| Compound | Symmetry | Theory | Result |
|---|---|---|---|
| AuSbAs | P213 | DFT (r2SCAN) | interband ε2 (3 eV) 22; interband ε2 (5 eV) 5.9 |
| GaAgScLa | F-43m | DFT (r2SCAN) | interband ε2 (3 eV) 17; interband ε2 (5 eV) 6.2 |
| VSnS2 | R-3m | DFT (r2SCAN) | interband ε2 (0.5 eV) 46; interband ε2 (0.75 eV) 42; interband ε2 (1 eV) 24; interband ε2 (1.25 eV) 12; interband ε2 (1.5 eV) 8.7; interband ε2 (2 eV) 6.8 |
| Y8P3Te3S | R-3m | r2SCAN+rVV10 | interband ε2 (0.5 eV) 45; interband ε2 (0.75 eV) 22; interband ε2 (1 eV) 11; interband ε2 (1.25 eV) 9.5; interband ε2 (1.5 eV) 6.5; interband ε2 (2 eV) 6.6 |